Computed values

PBEsol ΔSCF on r2SCAN+rVV10 geometries predicts that an S atom (in C4H9S; bonded to C, and to 3 Ru of the surface) of reacted BuSH (split into C4H9S (on Ru) and H (on Ru)) on bare Ru(0001) (coverage 0.99 per nm²) (remark: not checked against measurements; other products may be lower) has a core-level S 2p3/2 binding-energy shift (relative to S bonded to H and C in gaseous BuSH, after adding the adsorbate-free surface's work function) of -1.03 eV.
r2SCAN ΔSCF on r2SCAN+rVV10 geometries gives an S atom (bonded to O and Si of the surface) of adsorbed atomic S on amorphous SiO₂ with a surface OH density of 4.1 nm⁻² (0.69 nm⁻² coverage) (remark: not checked against measurements; one small patch, and a learned potential made the glass; the surface is metastable, as it has a lower form; a bond of the surface opens) a S 2p3/2 CLS relative to S coordinated to 2 H in an isolated H₂S molecule of -0.35 eV, an initial-state contribution to the S 2p3/2 core-level shift relative to S bonded to 2 H in gas-phase H₂S of 1.43 eV and a final-state relaxation contribution to the S 2p3/2 chemical shift from sulfur bonded to 2 hydrogen atoms in the free H₂S molecule of -1.78 eV.